DFT results

We ran r2SCAN+rVV10 on the etch step (*Si)GeBr3 + Br(g) → *Si• + GeBr4(g) (Br• breaking the last Ge-Si back bond, from the Ge side) on Si(111) covered by 1 ML H (one per top Si atom) (1.15 nm² cell) (remark: not checked against measurements) and found that its product desorption energy is 0.37 eV.

We ran B2GP-PLYP-D3(BJ)//ωB97X-D3(BJ) on the gas-phase dissociative ionization e⁻ + GeCl2(SMe2) → GeCl2⁺ + Me2S + 2 e⁻ (remark: not checked against measurements) and found that its reaction threshold energy from thermochemistry at 0 K is 10.96 eV.

We ran r²SCAN on Sb(Zr) in baddeleyite (O2Zr) (charge -1) and found that its Zr Bader charge averaged over 2 atoms located 3.5 Å from the center of the defect is 2.66 e, its Zr Bader charge averaged over 2 atoms located 3.6 Å from the center of the defect is 2.66 e, its Bader charge on a single O atom at 3.6 Å from the defect centre is -1.31 e, its Bader charge on a single O atom at 3.7 Å from the defect centre is -1.31 e, its Bader charge on a single Zr atom at 3.7 Å from the defect centre is 2.65 e and its Zr Bader charge averaged over 2 atoms located 4.1 Å from the center of the defect is 2.66 e.

We ran LAK with a full core hole on r2SCAN geometries on an O atom (neighbours In at 2.15 Å (which has 6 O), In at 2.17 Å (5 O), In at 2.22 Å (6 O), Zn at 2.34 Å (5 O)) in amorphous oxide with a metal composition of In:Ga:Zn = 5:1:6 (defect-free, quenched sample 1, 1 eV broadening, energy scale calibrated to ZnO's measured peak) (remark: such values missed their lab check; a learned potential made the glass) and found that its oxygen K-edge XAS onset (0.25 Mb cross-section threshold) is 531.09 eV, its center of mass of the O K-edge XAS spectrum between 528 and 548 eV is 538.02 eV, its oxygen K-edge absorption peak energy (1st of 4 peaks) is 532.8 eV, its O K-edge photoabsorption peak location (no. 2 of 4) is 537.7 eV, its position of the 3rd of 4 oxygen K-edge X-ray absorption peaks is 539.9 eV and its position of the 4th of 4 absorption peaks at the O K edge is 543.4 eV.

When Co substituting for Si at the coincidence interface of Si-terminated CoSi2(111) with bcc Ta(110) (one antisite atom per 1.22 nm², matched at 5:8 surface cells, rotated by 24.7°, Ta strained by 0.5% and -1.5%) is calculated with r²SCAN (remark: this method missed its lab check; an idealized interface, with no sites tried inside the Ta; the conductor would break within itself first), the Rice–Wang ΔW_sep per antisite atom, antisite on the CoSi2 fracture surface (negative = embrittling) is -0.12 eV and the antisite-induced change in the work of separation per area, CoSi2 fracture surface is -0.02 J/m2.

We ran rev-vdW-DF2 on an ordered monolayer of the silanetriol C11H26O3Si (O-H* + R-Si(OH)3 → O-Si(OH)2R* + H2O, R = undecyl) on SiO2(0001) (α-quartz, 9.7 geminal SiOH/nm²) (remark: not checked against measurements; the silanes aren't cross-linked; a small difference, which magnifies errors; at one density or more, includes a rearrangement of the surface) and found that its reaction energy ΔE_r per molecule inserted into the monolayer (from 3.25 to 4.87 molecules/nm², negative if downhill) is -1.3 eV.

When In on Ti's site in TiSi2 (Fddd) is calculated with r²SCAN (remark: not checked against measurements), the dissolution energy of In with elemental bulk In and Ti as reference states is 4.40 eV.

We ran r2SCAN+rVV10 on HF-adsorbed InP(110) (surface density 4.1 HF nm⁻², no preadsorbed species) (1.47 nm² cell) (remark: a rebuilt layer, which a real surface needn't reach; from a provisional projection) and found that its pre-modification mean ICOHP of the back bonds to P that survive, at surface In that becomes bonded to 1 added F is -4.89 eV and its ICOHP_avg,after of retained In–P back bonds for surface In coordinated by 1 added F is -4.52 eV.

We ran rev-vdW-DF2 on Al(CH3)/Rh(111) (1.01 nm² cell) and found that its surface work function at 9.9 adsorbates/nm² is 4.51 eV, its average Bader charge per adsorbate at a coverage of 9.9 nm⁻² is 1.24 e, its surface work function at 11.9 adsorbates/nm² is 3.74 eV and its average Bader charge per adsorbate at a coverage of 11.9 nm⁻² is 1.22 e.

We ran PBE0-D3(BJ)//ωB97X-D3(BJ) on the gas-phase addition of CH4 to OsO4 to form OsO2(CH3O)(OH) (remark: not checked against measurements) and found that its ΔH‡(298 K) relative to separated reactants on the singlet surface is 165.0 kJ mol⁻¹.

When gaseous NiHF⁻ (anion of: fluorohydridonickel) is calculated with ωB97M-V//ωB97X-D3(BJ), the lowest-energy spin multiplicity is 2.

When the reaction IrCl(CO)3* + H* → Ir(CO)3* + HCl* on Si-terminated IrSi(011) (axes b < a < c) is calculated with harmonic transition-state theory on optB88-vdW//rev-vdW-DF2 (remark: the same calculation in rev-vdW-DF2 missed its lab check on barriers; the barrier may be too low, as DFT didn't follow the whole path; a much lower path may exist), the log10 k_fwd (s⁻¹ per site, unit coverages) at 200 °C is 0.2, the log10 k_fwd (s⁻¹ per site, unit coverages) at 300 °C is 2.6, the log10 k_fwd (s⁻¹ per site, unit coverages) at 400 °C is 4.2 and the log10 k_b (s⁻¹ per site, unit coverages) at 300 °C is 7.9.

When an In atom (neighbours O at 2.08, 2.09, 2.11, 2.16 and 2.17 Å; nearest metal Ga at 3.10 Å; 4.34 Å from the defect) at an O vacancy (charge +1; the missing O was bonded to 2 In and 1 Ga; nearest metals Ga at 1.8 Å, In at 2.5 Å, In at 2.5 Å, Zn at 2.9 Å and Ga at 3.0 Å) in amorphous oxide with a metal composition of In:Ga:Zn = 2:3:1 is calculated with HSE06 on r2SCAN geometries (remark: a learned potential made the glass; it may ionize in a larger cell; this form is never the stable one in HSE06), the l = 0 component of the spin population in the atom's PAW augmentation sphere is 0.004 electrons, the α minus β p-electron population in the atom's PAW sphere is 0.001 electrons and the d-projected spin population within the atomic PAW sphere is 0.000 electrons.

We ran r2SCAN+SOC on Cu4Se3Tl (#123) (r2SCAN structure) and found that its resistivity–mean free path product for transport along a, constant-λ approximation is 23.3 ×10⁻¹⁶ Ω m², its (ρ₀λ)_c, constant mean free path is 122 ×10⁻¹⁶ Ω m² and its ρλ product (constant mean free path, from the direction-averaged conductivity) is 31.9 ×10⁻¹⁶ Ω m².

When an O atom (bonded to 1 Ti at 2.02 Å and 2 Hf at 2.02 to 2.09 Å; 2.7 Å from the defect's centre; 2.0 Å into the monoclinic HfO2(010) from the electrode's outer plane) at C on O's site (2.2 Å into the monoclinic HfO2(010) from the electrode's outer plane) in a stack of m-phase HfO2(010) film between TiN(001) contacts is calculated with r2SCAN ΔSCF (remark: atoms' shifts narrowly missed their lab check; one small model of the interface; the stack has a lower, rebuilt form; includes a wider rearrangement of the stack; the oxide's binding energies are probably too high), the O 1s core-electron binding energy (CEBE) from the Fermi level, with one-line calibration to experiment is 530.38 eV.

We ran PBE0-D3(BJ)//ωB97X-D3(BJ) on the gas-phase dissociation BF3(py) → BF3 + pyridine (py: pyridine) (remark: not checked against measurements) and found that its BDE(0 K) is 1.02 eV.

When the reaction Ir(cod)Cp(g) + 1/4 CH3OH(g) → Ir(s) + cod(g) + CpH(g) + 1/4 CO(g) (cod: 1,5-cyclooctadiene) is calculated with optB88-vdW//rev-vdW-DF2 (remark: this method missed its lab check, putting depositions too far uphill), the reaction energy from total electronic energies is 0.14 eV, the Gibbs free energy of reaction at 200 °C and 1 bar partial pressure of each gas is -0.84 eV, the Gibbs free energy of reaction at 300 °C and 1 bar partial pressure of each gas is -1.04 eV and the Gibbs free energy of reaction at 400 °C and 1 bar partial pressure of each gas is -1.23 eV.

We ran scalar-relativistic CCSD(T) on a single gas-phase pair of neutral Cu and Rb atoms (lowest electronic state found, head-on collision, by centre-of-mass energy) (remark: not checked against measurements) and found that its minimum approach distance at an energy of 1000 eV is 0.595 Å and its minimum approach distance at an energy of 3000 eV is 0.4132 Å.

When Os vacancy in OsAl (Pm-3m) is calculated with RPBE (remark: the same calculation in r2SCAN missed its lab check on diffusion in compounds; uses lower magnetic states in which it wasn't relaxed), the migration barrier is 2.72 eV and the Q (formation plus migration), stoichiometric crystal at 300 °C is 4.06 eV.

When the reaction N-H* + N-Hf(NH2)3* → (N)2Hf(NH2)2* + NH3 (condensation; following N-H* + HfCl4 → N-HfCl3* + HCl and then N-HfCl3* + NH3 → N-HfCl2(NH2)* + HCl and then N-HfCl2(NH2)* + NH3 → N-HfCl(NH2)2* + HCl and then N-HfCl(NH2)2* + NH3 → N-Hf(NH2)3* + HCl; the grafted Hf is bonded to one N and two NH2 of the surface) on β-Si3N4(0001) bearing 6.0 NH2 groups and 6.0 NH groups per nm² (1.50 nm² cell) is calculated with RPBE//r2SCAN+rVV10 (remark: not checked against measurements), the ΔE to the non-interacting products (reaction energy) is -0.58 eV, the ΔE_rxn (separated products, best site found) is -0.62 eV, the ΔE_r to the adsorbed product state, prior to desorption is -0.45 eV and the desorption energy of the gaseous product is -0.14 eV.

When cleavage along a (0001) plane doped with Cu at Ru sites in Ru (#194) (3.95 Cu per nm² or 1 per 4 primitive cells of the plane, neutral cell, cut between atomic planes 2.13 Å apart) is calculated with r2SCAN+rVV10 on r2SCAN geometries (remark: not checked against measurements), the change in the work of rigid separation from the pure host value, per copper atom is -1.13 eV, the peak cohesive stress in unrelaxed cleavage, approximated by the stress at r2SCAN's peak-stress opening is 37.7 GPa and the relative shift of the maximum traction from the pure-crystal value, estimated at the opening of maximum traction in r2SCAN is -10.2 %.

We ran rev-vdW-DF2 on outdiffusion of oxygen at the NbSi2(10-12) surface with Si termination (1.0 O atoms/nm², from its most stable site up to 2.15 Å deep to that on the surface) (remark: not checked against measurements; only for the fall into a nearer minimum, so the whole way out may be far slower; the saddle leads to a state with a displaced host atom) and found that its pre-exponential factor k_0 of the rate coefficient at 300 °C is 5.1e+12 s⁻¹.

When C on O's site in α-Al2O3 (R-3c) (charge 0, spin 1, about C2 symmetry, nucleus: O with 4 Al at 1.85 to 1.98 Å, 2.8 Å from the atom with the most spin, mean of 2 alike) is calculated with r2SCAN on HSE06 geometries (remark: in a test radical the isotropic part was over 25% off the all-electron value), the ¹⁷O isotropic hyperfine coupling constant is -7.80 MHz and the axial component of the ¹⁷O hyperfine tensor, (A∥ − A_iso)/2 is -3.22 MHz.

When the reaction In* + GeCl4(g) → [1 Ge in In's place, with 1 Cl adsorbed]* + InCl3(g) at a top In atom (originally bonded to 5 O) on clean bixbyite In2O3(111) (1.78 nm² cell) is calculated with RPBE//r2SCAN+rVV10 (remark: not checked against measurements), the conversion-step reaction energy (negative = exothermic) is -0.74 eV.

We ran r²SCAN on Cr(i) in α-Ge and found that its d_min(Cr–Ge), q = +1 is 2.54 Å.

We ran PBE0-D3(BJ)//ωB97X-D3(BJ) on the gas-phase EI fragmentation Hf(O)H2 + e⁻ → [Hf(O)H]⁺ (rearrangement ion) + H + 2e⁻ (remark: not checked against measurements) and found that its reaction threshold energy from thermochemistry at 0 K is 10.17 eV.

We ran RPBE//r2SCAN+rVV10 on the removal of one surface atom as H2O(g) on rearranged model of OH-containing a-InGaZnO4 with HCl adsorbed at an areal density of 5.2 nm⁻² (1.16 nm² cell) (remark: not checked against measurements; a rebuilt layer, which a real surface needn't reach; an upper bound; one patch of a glass that a learned potential made) and found that its E_rem, lowest value among the sites found, any ligands sourced from the surface is 0.35 eV.

We ran HSE on an O vacancy with added N near the interface of amorphous SiO2 on amorphous InGaZnO4 (0.8 Å into the amorphous InGaZnO4 from interface 1) (remark: one site in one model; the passivant doesn't stay bonded at the defect; its depth differs with its charge; this method missed its lab check) and found that its A_iso(14N) of the atom with the highest spin population, q = +4 is 14.1 MHz.

When gaseous GeCp2 (name: bis(cyclopentadienyl)germanium) is calculated with PBE0-D3(BJ)//ωB97X-D3(BJ) (remark: not checked against measurements), the vertical ionization energy is 7.74 eV, the adiabatic ionization energy (cation is a weakly bound complex of fragments) is 7.23 eV, the adiabatic electron affinity (anion optimises to a rearranged structure) is 0.23 eV and the vertical detachment energy of the rearranged anion is 1.29 eV.

We ran rev-vdW-DF2//r2SCAN+rVV10 on the reaction Ru(tmm)(CO)3 → Ru(tmm)(CO)2* + CO* (Ru(tmm)(CO)3 = tricarbonyl(trimethylenemethane)ruthenium) at a full inhibitor layer of hexanethiol (bound by HexSH → C6H13S* + ½ H2; 5.6 per nm²), less one molecule per cell, on TiN (100), bare (1.78 nm² cell) (remark: not checked against measurements; a higher saddle may lie on the way; from a constrained structure, not a true saddle) and found that its TS energy relative to separated reactants is 2.14 eV and its shift of the transition-state energy by the inhibitor, inhibited less uninhibited surface, each at its best site is 2.44 eV.

We ran PBEsol ΔSCF on r2SCAN+rVV10 geometries on a surface W atom (bonded to 10 W, and to C and O of the adsorbate; 0.1 Å above the adsorbate-free surface's top heavy atom; one of 3 alike) beside the adsorbed product of the step Ru(dmbd)(CO)3 → Ru(dmbd)(CO)2* + CO* (dmbd = 2,3-dimethylbutadiene) on clean (110) surface of tungsten (coverage 0.88 per nm²) (remark: its lab check passed, but had no case like this; the product may have lower forms) and found that its W 4f7/2 core-level binding energy (CLBE, Fermi-level reference, aligned to one measured peak) is 31.33 eV and its E_B(W 4f7/2) − E_B(substrate W 4f7/2) is -0.06 eV.

When the reaction O-H* + MoCl5 → O-MoCl4* + HCl at a full inhibitor layer of ethanol (bound by EtOH + OH* → C2H5O* + H2O; 3.4 per nm²) on a-MoO3 surface (4.1 OH nm⁻²) representing the native oxide of molybdenum (1.46 nm² cell) is calculated with optB88-vdW//r2SCAN+rVV10 (remark: not checked against measurements; one patch of a glass that a learned potential made), the reaction energy between isolated reactants and isolated products is -0.23 eV.